a-InGaZnO4 cooled at a rate of 3 × 10¹² K/s, O atom (neighbours Ga at 1.93 Å (which has 4 O), Ga at 1.98 Å (5 O), Zn at 2.06 Å (4 O), In at 2.33 Å (6 O); 2.44 Å from the defect) at an O vacancy (charge 0; the missing O was bonded to 1 In, 1 Ga and 2 Zn; nearest metals Zn at 1.4 Å, Zn at 1.7 Å, In at 2.3 Å, Ga at 2.7 Å and Ga at 3.1 Å); r2SCAN ΔSCF (remark: not checked against measurements; a learned potential made the glass; includes a lasting rearrangement of the glass); core-level O 1s binding-energy shift (relative to its element's mean in the defect-free film) 0.53 eV